Computed values

crystal  method  remark  ETS − EIS, with the adsorbed reactant as initial state [eV]
SiH2(ads) → SiH(ads) + H(ads) on the Ni(111) surface  r²SCAN+rVV10//rev-vdW-DF2  the same calculation in rev-vdW-DF2 missed its lab check  0.04